DFT results

Crystal	Symmetry	Case	Method	Result
Fe2NpSi2	I4/mmm	(001) biaxial strain, ε = +4.5%	GGA-PBEsol	avg. NN distance rNN 2.443 Å; out-of-plane strain normal to (001) -3.150 %
La4Ni2PdPt	Pmm2	-	AM05	near-Fermi-level density of states (DOS, window half-width ≈ 0.2 eV) 0.810 states/eV per atom
C4GeS2SiTi8	Imm2	-	PET-MAD-S 1.6 (machine-learned potential)	volume 12.8 Å³/atom
AuTiTl2	P4/mmm	-	LAK	formation energy from the elements 0.30 eV per atom